Simulation summary

According to r2SCAN molecular dynamics, one impact of a neutral 25 eV Xe atom on (2×1)-reconstructed silicon (100) surface with one bromine atom bonded to each dimer atom (incident along the normal, on a line that passes 0.93 Å from Br 2.1 Å above the top and 0.70 Å from Si at the top, slab at 0 K) (remark: not checked against measurements; one trajectory, not a mean) has a final kinetic energy of the scattered Xe atom of 2.49 eV, a retained energy fraction of reflected Xe of 10.0 %, a θ_out of reflected Xe w.r.t. the surface normal of 14 degrees and an angular deflection of the scattered xenon from its initial direction of 166 degrees.